DFT results

Calculations on tetragonal Ti3MoC4 (I4/mmm) with r²SCAN yield a calculated band gap of 0.0 eV.
With GW (G₀W₀@r2SCAN), we obtain for MgAl2O4 (Cmcm) a calculated band gap of 8.7 eV.